First-principles data

r2SCAN run on Pd₅Au₂In in I4/mmm, tetragonal finished: maximum ρλ over the transport axes = 25.3 ×10⁻¹⁶ Ω m²
r2SCAN run on Y3Ni2 in Cmmm finished: maximum ρλ over the transport axes = 25.8 ×10⁻¹⁶ Ω m², transport spin polarization = -22 %
r2SCAN run on YRh₃SiB in P6̄m2, hexagonal finished: maximum ρλ over the transport axes = 32.7 ×10⁻¹⁶ Ω m²
r2SCAN run on Y₅RuPd₂ in Pbam, orthorhombic finished: maximum ρλ over the transport axes = 50.3 ×10⁻¹⁶ Ω m²
r2SCAN+rVV10 run on LaIn3Te4 in R-3m finished: maximum ρλ over the transport axes = 315 ×10⁻¹⁶ Ω m²
r2SCAN run on Y₄Cu₃Au in Pmm2, orthorhombic finished: maximum ρλ over the transport axes = 23.3 ×10⁻¹⁶ Ω m²
r2SCAN run on Ti2TeS2 in P21/m finished: maximum ρλ over the transport axes = 797 ×10⁻¹⁶ Ω m²
r2SCAN run on Sc₂Zr₂CBi₂ in I4/mmm, tetragonal finished: maximum ρλ over the transport axes = 29.6 ×10⁻¹⁶ Ω m²
r2SCAN run on Th₂FeB₁₀ in Pbam, orthorhombic finished: maximum ρλ over the transport axes = 28.0 ×10⁻¹⁶ Ω m²
r2SCAN run on Y₃In₁₁ in Immm, orthorhombic finished: maximum ρλ over the transport axes = 21.3 ×10⁻¹⁶ Ω m²
r2SCAN run on Cu₃Au₃Zn in P6₃/m, hexagonal finished: maximum ρλ over the transport axes = 12.0 ×10⁻¹⁶ Ω m²
r2SCAN run on BaNi₂Cu in R3̄m, rhombohedral finished: maximum ρλ over the transport axes = 60.5 ×10⁻¹⁶ Ω m²